First-principles data

[PET-MAD (a learned potential that was trained on r2SCAN), at its own relaxed structure and not DFT's] Heusler Pd2HfGa: formation enthalpy = -0.75 eV atom⁻¹